a parallel-stacked HfS2 (top)/ZrS2 (bottom) bilayer in the AbC BcA configuration (stacking listed bottom to top, anions in uppercase, layers strained to a common in-plane lattice constant) was studied in optB86b-vdW (remark: not checked against measurements; sensitive to the choice of valence shells), where its relative energy with respect to AbC AbC stacking equals 26.59 meV per unit cell and its van der Waals gap (distance between facing atomic planes) equals 3.088 Å.
a parallel bilayer of PtSe2 on ZrS2 in AbC CaB stacking (stacking listed bottom to top, anions in uppercase, layers strained to a common in-plane lattice constant) was studied in rev-vdW-DF2 (remark: not checked against measurements; sensitive to the choice of valence shells), where its relative energy with respect to AbC AbC stacking equals 90.50 meV per unit cell and its van der Waals gap (distance between facing atomic planes) equals 3.566 Å.
Within LDA, a parallel bilayer of SnS2 on ZrS2 midway between AbC AbC and AbC BcA stacking (stacking listed bottom to top, anions in uppercase, layers strained to a common in-plane lattice constant) (remark: not checked against measurements) is found to have a relative energy with respect to AbC AbC stacking of 27.95 meV per unit cell, a van der Waals gap (distance between facing atomic planes) of 2.930 Å and a change in electrostatic potential from the bottom vacuum to the top vacuum of -2.0 mV.
a parallel bilayer of SnS2 on HfS2 midway between AbC AbC and AbC BcA stacking (stacking listed bottom to top, anions in uppercase, layers strained to a common in-plane lattice constant) was studied in rev-vdW-DF2 (remark: not checked against measurements; sensitive to the choice of valence shells), where its relative energy with respect to AbC AbC stacking equals 21.95 meV per unit cell and its van der Waals gap (distance between facing atomic planes) equals 3.095 Å.